First-principles data

SrMg$_{5}$P$_{4}$ [#164] | r²SCAN+SOC | m$_{e}$*: 0.47 m_0
KNaLi2Be4Sb3P [Cm] | PBEsol | m$_{e}$*: 0.48 m_0
Li$_{2}$TlPO$_{4}$ [#121] | r²SCAN+D4 | m$_{e}$*: 0.72 m_0
monoclinic BeZn2SeTeS [Cm, monoclinic] | LDA | m$_{e}$*: 0.14 m_0
Sn4HfS4Se6 [P3m1] | MGGAC | m$_{e}$*: 0.52 m_0
SrMg$_{2}$P$_{2}$O$_{8}$ [#148] | r²SCAN+D4 | m$_{e}$*: 0.44 m_0
monoclinic BaHfO5Si [C2/c] | PBEsol | m$_{e}$*: 0.74 m_0
AuBO2 [Fmmm] | HSE12s | m$_{e}$*: 0.90 m_0
monoclinic Al1 Ga2 In1 O6 [Cm] | r²SCAN+D3(BJ) | m$_{e}$*: 0.28 m_0
Sr$_{2}$SeI$_{2}$ [#164] | rVV10 | m$_{e}$*: 0.53 m_0
NaAgCdSiTe$_{4}$ [#82] | HISS | m$_{e}$*: 0.17 m_0
AgZn2AlO4 [I-42m] | r²SCAN+rVV10 | m$_{e}$*: 0.26 m_0
Li$_{6}$AgAuO$_{2}$ [#187] | mTASK | m$_{e}$*: 1.41 m_0
ZnCdHg$_{2}$S$_{4}$ [#82] | r2SCAN | m$_{e}$*: 0.09 m_0
Na$_{2}$HgS$_{2}$ [#139] | r2SCAN | m$_{e}$*: 0.38 m_0
Mg$_{2}$CdTeSe$_{2}$ [#9] | revTPSS | m$_{e}$*: 0.17 m_0
In3AlAs3Sb [R3m] | HISS | m$_{e}$*: 0.06 m_0
Sr2PtO4 [Imma] | r²SCAN+rVV10 | m$_{e}$*: 1.26 m_0
HgIn2PbCl4 [C2/m] | SOGGA | m$_{e}$*: 0.35 m_0
Cd6Se2TeS3 [P1] | GAM | m$_{e}$*: 0.09 m_0
Cd4MgS3Te2 [R3m] | HISS+SOC | m$_{e}$*: 0.17 m_0
PtS$_{2}$Cl$_{2}$ [#12] | vdW-DF3-opt2 | m$_{e}$*: 1.04 m_0
Cs2SrSn2Se2S2 [C2/m] | TASK | m$_{e}$*: 0.54 m_0
RbScTe$_{2}$ [#166] | PBEsol | m$_{e}$*: 0.56 m_0